Computed values

Cs$_{2}$NaAmI$_{6}$ (cesium sodium americium iodide) [#225]
functional: r2SCAN+rVV10
spontaneous magnetization: 0.15 T